DFT results

formula	space group	method	m_e* [m_e]
ordered Mg1.5Zn0.5Sn0.5Si0.5O4	R3m	r2SCAN	0.33